Compound  Space group  Theory  Result
RuTmSi  Pnma  r²SCAN  average Bader charge of Tm 1.56 e; average Bader charge of Ru -1.28 e; average Bader charge of Si -0.28 e
Cs2NaLuF6  Fm-3m  r²SCAN  average Bader charge of Cs 0.91 e; average Bader charge of Na 0.91 e; average Bader charge of Lu 2.32 e; average Bader charge of F -0.84 e
Ga2HgSe2  R-3m  r2SCAN+rVV10  average Bader charge of Hg 0.01 e; average Bader charge of Ga 0.73 e; average Bader charge of Se -0.73 e
TiPd2Cu2  C2/m  r²SCAN  average Bader charge of Ti 1.53 e; average Bader charge of Pd -0.65 e; average Bader charge of Cu -0.11 e
Al2In2Ba  I4/mmm  r²SCAN  average Bader charge of Ba 1.21 e; average Bader charge of In -0.67 e; average Bader charge of Al 0.06 e
Cu2LaNaP2  P-3m1  r²SCAN  average Bader charge of Na 0.83 e; average Bader charge of La 1.63 e; average Bader charge of Cu 0.01 e; average Bader charge of P -1.24 e
Al2Au7Cu2  Immm  r²SCAN  average Bader charge of Cu 0.08 e; average Bader charge of Au -0.55 e; average Bader charge of Al 1.84 e
NiNb2O6  C2/m  r2SCAN+U  average Bader charge of Ni 1.40 e; average Bader charge of Nb 2.89 e; average Bader charge of O -1.20 e
Al5V2Ge5  Cmcm  r²SCAN  average Bader charge of V 0.65 e; average Bader charge of Al 1.38 e; average Bader charge of Ge -1.64 e
LaMg2Pd4Zn  R-3m  r²SCAN  average Bader charge of La 1.51 e; average Bader charge of Mg 1.54 e; average Bader charge of Pd -1.23 e; average Bader charge of Zn 0.33 e
Pt5Mg2Sb  Pbam  r²SCAN  average Bader charge of Mg 1.66 e; average Bader charge of Pt -0.80 e; average Bader charge of Sb 0.66 e
SnPdI4  C2/c  r2SCAN+rVV10  average Bader charge of Pd 0.16 e; average Bader charge of Sn 0.97 e; average Bader charge of I -0.28 e